Task: estimate the PBEsol result for AuAlO2 [R-3m] (started as C2/m).
Answer: volume per atom 11 Å³ per atom

Task: estimate the LDA result for H2CdSnO4 [Pm].
Answer: conduction-band effective mass 0.24 m_e